crystal & space group & case & method & electronic permittivity, as AMSET was given it \\
\hline
Ga2Te5 & Cmc21 & - & perturbation theory (r²SCAN) & 13.0 \\
GeSiBr & P63/mmc, no. 194 & temperature: 300, bands: hse06, carriers: electrons, doping: 19 & perturbation theory (r²SCAN) & 7.1 \\
Zn2Mo3O8 & P63mc & temperature: 900, bands: hse06, carriers: electrons, doping: 19 & perturbation theory (r²SCAN) & 6.2 \\
InGaTe2 & Cm & - & perturbation theory (r²SCAN) & 9.0 \\
CuHgZnGaTe4 & I-4 & temperature: 900, bands: hse06, carriers: holes, doping: 19 & perturbation theory (r²SCAN) & 11.1 \\
ordered Cd0.5Zn0.5Sb2 & F222, no. 22 & temperature: 600, bands: hse06, carriers: electrons, doping: 19 & perturbation theory (r²SCAN) & 22.6 \\
Cu3Au3Nb2Te8 & R3m & temperature: 600, bands: hse06, carriers: holes, doping: 19 & perturbation theory (r²SCAN) & 9.4 \\
NaAg3Ni2O6 & R-3c, no. 167 & temperature: 600, bands: hse06, carriers: electrons, doping: 19 & perturbation theory (r²SCAN) & 13.5 \\
hafnium(II) bromide (HfBr2) & P63/mmc, no. 194 & temperature: 600, bands: hse06, carriers: holes, doping: 19 & perturbation theory (r²SCAN) & 9.0 \\
Ge4SbTe4 & P3m1 & temperature: 300, bands: hse06, carriers: electrons, doping: 19 & perturbation theory (r²SCAN) & 41.2 \\
ScSbTe3 & R3m & temperature: 300, bands: hse06, carriers: holes, doping: 19 & perturbation theory (r²SCAN) & 16.6 \\
Mg5ZnSb2As2 & P3m1 & temperature: 300, bands: hse06, carriers: electrons, doping: 19 & perturbation theory (r²SCAN) & 11.5 \\
Se2S & C2, no. 5 & temperature: 600, bands: hse06, carriers: holes, doping: 19 & perturbation theory (r²SCAN) & 6.6 \\
Cu4MgNb2Te8 & C2, no. 5 & temperature: 600, bands: hse06, carriers: holes, doping: 19 & perturbation theory (r²SCAN) & 7.7 \\
NaCu3TiSe4 & P-43m, no. 215 & temperature: 900, bands: hse06, carriers: electrons, doping: 19 & perturbation theory (r²SCAN) & 6.3 \\
La3Cu3Sb4 & I-43d, no. 220 & temperature: 300, bands: hse06, carriers: electrons, doping: 19 & perturbation theory (r²SCAN) & 21.7 \\